Simulation summary

Crystal  Space group  Theory  Remark  Enthalpy of formation [eV atom⁻¹]
tetragonal intermetallic V2AgGa  P4/mmm  MS-PBEl  -  -0.02
MgCdZn3O5  R3m  MACE-MPA-0+D3(BJ) (machine-learned potential)  -  -1.72
tetragonal Ta4Si3GeS4  I-42m  SCAN  doubtful: it includes the strain energy of another functional's geometry  -0.55
orthorhombic titanium tungsten oxide (Ti3WO8)  Immm  vdW-DF2  doubtful: it includes the strain energy of another functional's geometry  -3.13
hexagonal molybdenum ruthenium aluminum nitride (Mo4RuAlN2)  P-6m2  r2SCAN  -  -0.18
ScNi5  Cmmm  HSE06  doubtful  -0.28
tetragonal intermetallic YZnNiPb2  I-4m2  HSE06  -  -0.14
trigonal zirconium vanadium indium carbide (Zr3VIn2C2)  P3m1  optB86b-vdW  -  -0.64